* W3Ti2Si2C7 (R3m): r²SCAN volume 12.2 Å³ per atom
* SnZnGe2O6 (R3), 58% unlike-species pairs, R3 ordering: SevenNet-l3i5 (machine-learned potential) energy relative to the R3 order with 100% unlike pairs -17.29 meV/atom